Calculated properties

## amorphous InGaZnO_x (In/Ga/Zn molar ratio 2/1/1), O atom (neighbours Zn at 1.90 Å (which has 3 O), Zn at 2.01 Å (4 O), In at 2.11 Å (4 O), In at 2.33 Å (6 O); 2.67 Å from the defect) at an O vacancy (charge +1; the missing O was bonded to 2 In and 2 Zn; nearest metals In at 2.1 Å, Zn at 2.2 Å, In at 2.3 Å, Zn at 2.5 Å and Zn at 3.5 Å)
DFT-r2SCAN results
remark: not checked against measurements; a learned potential made the glass; it may ionize in a larger cell; this form is never the stable one in HSE06
isotropic ¹⁷O hyperfine constant a_iso: -77.0 MHz
smallest-magnitude principal value of the ¹⁷O hyperfine tensor: -67.0 MHz
¹⁷O hyperfine tensor eigenvalue of second-largest magnitude: -67.0 MHz
largest-magnitude principal value of the ¹⁷O hyperfine tensor: -96.0 MHz